| Crystal | Method | Remark | Work function [eV] |
|---|---|---|---|
| Cu(100) with a top layer of composition Cu0.75W0.25 | DFT-PBEsol | the added element's arrangement is assumed | 4.61 |